Calculations on Sr on Al's site in wurtzite AlN (P63mc) (charge +2, spin 3/2, about Cs symmetry, nucleus: Al with 4 N at 1.87 to 1.92 Å, 1.92 Å from the atom with the most spin) with PBEsol on HSE06 geometries (remark: the ground state is unsure; the isotropic part lacks core polarization) yield an isotropic component of the aluminum-27 hyperfine interaction of -6.38 MHz and a ²⁷Al anisotropic hyperfine constant b (A∥ = a + 2b) of 0.21 MHz.

With hybrid DFT (HSE06), we obtain for a Pt(Al) center in corundum (Al2O3) (charge +2, spin 1/2, about C1 symmetry, nucleus: Al with 6 O at 1.84 to 1.97 Å, 3.35 Å from the atom with the most spin) (remark: the isotropic part lacks core polarization) an isotropic component of the aluminum-27 hyperfine interaction of -9.66 MHz and a ²⁷Al anisotropic hyperfine constant b (A∥ = a + 2b) of 0.63 MHz.

With r2SCAN on HSE06 geometries, we obtain for the Al(Mg)–Sc(Mg) pair in MgO (charge +1, spin 1/2, about C2v symmetry, nucleus: Al with 6 O at 1.93 to 1.99 Å, part of the defect, 3.02 Å from the atom with the most spin) (remark: the isotropic part lacks core polarization) an isotropic component of the aluminum-27 hyperfine interaction of 87.7 MHz and a ²⁷Al anisotropic hyperfine constant b (A∥ = a + 2b) of 0.43 MHz.

Calculations on Al on La's site next to F on O's site in hexagonal La2O3 (P-3m1) (charge 0, spin 1/2, on the O site with 6 La at a mean 2.73 Å, about C1 symmetry, nucleus: Al with 4 O at 1.79 to 1.81 Å, part of the defect, 3.95 Å from the atom with the most spin) with r2SCAN on HSE06 geometries (remark: the cell is far too small for this state; the isotropic part lacks core polarization) yield an isotropic component of the aluminum-27 hyperfine interaction of 13.9 MHz and a ²⁷Al anisotropic hyperfine constant b (A∥ = a + 2b) of 0.37 MHz.

With PBEsol on HSE06 geometries, we obtain for Al on In's site next to Mg on In's site in bixbyite In2O3 (Ia-3) (charge 0, spin 1/2, on the In site with 6 O at a mean 2.18 Å and the In site with 6 O at a mean 2.19 Å, about C1 symmetry, nucleus: Al with 6 O at 1.92 to 2.02 Å, part of the defect, 1.97 Å from the atom with the most spin) (remark: a lower, rearranged state exists; the isotropic part lacks core polarization) an isotropic component of the aluminum-27 hyperfine interaction of -18.5 MHz and a ²⁷Al anisotropic hyperfine constant b (A∥ = a + 2b) of 0.53 MHz.

Calculations on the Al(Ga)–Zn(Ga) pair in β-Ga2O3 (C2/m) (charge +1, spin 1, on the Ga site with 4 O at a mean 1.84 Å and the Ga site with 6 O at a mean 2.00 Å, about C1 symmetry, nucleus: Al with 6 O at 1.87 to 1.99 Å, part of the defect, 1.97 Å from the atom with the most spin) with hybrid DFT (HSE06) (remark: the isotropic part lacks core polarization) yield an isotropic component of the aluminum-27 hyperfine interaction of -8.18 MHz and a ²⁷Al anisotropic hyperfine constant b (A∥ = a + 2b) of 0.50 MHz.

With DD-PBE0 on HSE06 geometries, we obtain for the Al(Hf)–Al(Zr) pair in ordered Hf0.5Zr0.5O2 (Pc) (polar orthorhombic phase, Hf and Zr in alternate (001) planes, charge -1, spin 1/2, about C1 symmetry, nucleus: Al with 6 O at 1.85 to 1.99 Å, part of the defect, 1.99 Å from the atom with the most spin) (remark: this charge is never the stable one; the isotropic part lacks core polarization) an isotropic component of the aluminum-27 hyperfine interaction of -22.2 MHz and a ²⁷Al anisotropic hyperfine constant b (A∥ = a + 2b) of 0.86 MHz.

With r2SCAN on HSE06 geometries, we obtain for the Ag(Zn)–Al(Zn) pair in ZnO (charge +1, spin 1/2, about C1 symmetry, nucleus: Al with 4 O at 1.75 to 1.79 Å, part of the defect, 3.46 Å from the atom with the most spin) (remark: the isotropic part lacks core polarization) an isotropic component of the aluminum-27 hyperfine interaction of -0.23 MHz and a ²⁷Al anisotropic hyperfine constant b (A∥ = a + 2b) of 0.26 MHz.

Calculations on Al on Ti's site next to F on O's site in tetragonal SrTiO3 (I4/mcm) (charge +1, spin 1/2, on the O site with 4 Sr and 2 Ti at a mean 2.49 Å, about C1 symmetry, nucleus: Al with 5 O at 1.87 to 1.88 Å and 1 F at 2.00 Å, part of the defect, 1.87 Å from the atom with the most spin) with DD-PBE0 on HSE06 geometries (remark: some of the distortion may be the host's own; the isotropic part lacks core polarization) yield an isotropic component of the aluminum-27 hyperfine interaction of -25.1 MHz and a ²⁷Al anisotropic hyperfine constant b (A∥ = a + 2b) of -0.61 MHz.